one Cu atom on free-standing monolayer 1H-MoS2 with two S vacancies, one in each face and as close as they can be, at 2% biaxial tension by rev-vdW-DF2 on r2SCAN+rVV10 geometries (remark: the same calculation in r2SCAN+rVV10 missed its lab check) => binding energy at the most stable site, relative to the free atom (positive = bound) 2.89 eV, energy at the penetration transition state, referenced to the free atom -0.91 eV, energy at the global minimum site vs. adatom on the pristine sheet -1.47 eV, energy at the through-sheet saddle point with respect to an adatom on the defect-free sheet 0.52 eV
interstitial hydrogen in amorphous InGaZnO4, charge -1, as a hydroxyl whose O is bonded to Zn at 2.02 Å, Zn at 2.14 Å, In at 2.37 Å, with the next O 2.26 Å from H by r2SCAN (remark: a learned potential made the glass; this method's wavenumbers just missed their lab check) => harmonic O–H bond-stretching wavenumber 3731 cm^-1, O–H bond distance 0.966 angstrom, QB(H) 0.56 e
amorphous phase of In-Ga-Zn-O with 1:3:2 cation stoichiometry, O atom (neighbours Ga at 1.86 Å (which has 4 O), In at 2.13 Å (4 O), In at 2.24 Å (6 O); 2.14 Å from the defect) at an O vacancy holding one H (charge 0; as H on metal; the missing O was bonded to 1 In, 1 Ga and 2 Zn; nearest metals Ga at 1.6 Å, Zn at 1.9 Å, In at 2.6 Å, Zn at 2.6 Å and Zn at 3.6 Å) by r2SCAN (remark: a learned potential made the glass; it may ionize in a larger cell; this form is never the stable one in HSE06) => integrated s spin density within the atom's PAW sphere 0.007 electrons, p-orbital spin population in the atom's PAW sphere 0.089 electrons
diamond cubic Si (Fd-3m), F interstitial defect adjacent to an O interstitial defect, charge 0, spin 1/2, about Cs symmetry by r2SCAN on HSE06 geometries (remark: this charge is never the stable one) => summed spin population Σρ(F) 0.03 electrons, summed spin population Σρ(O) 0.01 electrons, summed spin population Σρ(Si) 0.96 electrons
amorphous phase of In-Ga-Zn-O with 1:1:2 cation stoichiometry, Zn atom (neighbours O at 1.86, 1.90 and 1.96 Å; nearest metal Zn at 2.72 Å; 2.11 Å from the defect) at an O vacancy (charge +2; the missing O was bonded to 2 In and 2 Zn; nearest metals Zn at 2.1 Å, In at 2.1 Å, In at 2.5 Å, Zn at 2.7 Å and Zn at 3.3 Å) by LAK on r2SCAN geometries (remark: such values missed their lab check; a learned potential made the glass) => zinc-67 quadrupolar coupling C_Q 46.6 MHz, η (EFG) 0.61
reaction Rh(Cp)* + O* → Rh(cyclo[CCHCHCHCH])* + OH* on Rh(111) by optB88-vdW//rev-vdW-DF2 (remark: the same calculation in rev-vdW-DF2 missed its lab check) => ETS − EIS, with the reactants adsorbed separately as the initial state 1.65 eV
CH2* → CH* + H* on Pt(111) by r2SCAN+rVV10//rev-vdW-DF2 (remark: the same calculation in rev-vdW-DF2 missed its lab check) => barrier height from the adsorbed reactant to the transition state 0.08 eV
transition state of the gas-phase oxidative addition Ru(C2H5)Cp(CO) + SiH4 → RuH(C2H5)(SiH3)Cp(CO), singlet path by ωB97X-D3(BJ) => r_Si–H (breaking bond) 1.49 angstrom, breaking-bond Si-H MBO 0.93, incipient Ru–Si bond distance 3.58 angstrom, forming-bond Ru-Si Mayer BO 0.07, incipient Ru–H bond distance 3.10 angstrom, forming-bond Ru-H Mayer BO 0.00
gaseous InMe2(NEt2), name: (diethylamido)dimethylindium by PBE0-D3(BJ)//ωB97X-D3(BJ) (remark: not checked against measurements) => ionisation energy (vertical) 7.16 eV, adiabatic IP 6.58 eV, adiabatic EA 0.34 eV, vertical electron detachment energy of the anion 1.07 eV
fluorinated monoclinic ZrO2(001), with 7.5 bridging F per nm² by PBEsol ΔSCF on r2SCAN+rVV10 geometries (remark: its lab check passed, but had no case like this) => BE(O 1s) relative to E_vac for interior atoms ~5 Å beneath the surface (single-line experimental calibration) 536.22 eV
isolated neutral Br–Cd atom pair, lowest electronic state found, head-on collision, by centre-of-mass energy by scalar-relativistic LDA (remark: not checked against measurements) => closest-approach distance at 1 eV 1.913 angstrom, closest-approach distance at 3 eV 1.819 angstrom, closest-approach distance at 10 eV 1.635 angstrom, closest-approach distance at 30 eV 1.408 angstrom, closest-approach distance at 100 eV 1.136 angstrom, closest-approach distance at 300 eV 0.904 angstrom
the gas-phase dissociation SiMe3(nBu) → SiMe3 + nBu by B2GP-PLYP-D3(BJ)//ωB97X-D3(BJ) (remark: not checked against measurements) => BDE at 0 K 3.74 eV
α-cristobalite SiO2(101) with 4.9 single silanols per nm², reacted C2F4 (turned into C2HF4O (with OH from the slab, on Si)), coverage 0.61 per nm² by r2SCAN on r2SCAN+rVV10 geometries (remark: other products may be lower) => adsorbate-induced VL shift vs. the surface before adsorption 0.29 eV
bare, unpassivated amorphous Al2O3, F atom (bonded to Al of the surface; accepting an H bond from O) of reacted HF (split into F (on Al) and H (on O)), coverage 0.90 per nm² by HSE06 ΔSCF on r2SCAN+rVV10 geometries (remark: not checked against measurements; one small patch, and a learned potential made the glass; other products may be lower) => F 1s core-electron binding energy shift (ΔCEBE) relative to F bound to H in an isolated HF molecule -3.12 eV
isolated neutral Cr–Br atom pair, lowest electronic state found, classical scattering by the repulsive part of the potential, by centre-of-mass energy by scalar-relativistic r2SCAN (remark: not checked against measurements) => momentum-transport cross section for collisions at 100 eV 3.93 Å², momentum-transport cross section for collisions at 300 eV 2.40 Å², momentum-transport cross section for collisions at 1000 eV 1.24 Å², momentum-transport cross section for collisions at 3000 eV 0.613 Å²
bare WC(0001), ending in W, reaction MoCl5 → MoCl4* + Cl* at a full inhibitor layer of aniline (bound by aniline → C6H6N* + ½ H2; 3.4 per nm²), 0.88 nm² cell, gas at 10 Pa by transition-state theory on r2SCAN+rVV10 (remark: not checked against measurements; each molecule is taken to wait as the bound ion; from a constrained structure, not a true saddle; other bonds change too; the top may be a constrained point on the way into the layer; with estimated vibrations) => log10 kr (reverse reaction, kr in s⁻¹) at 400 °C -8.9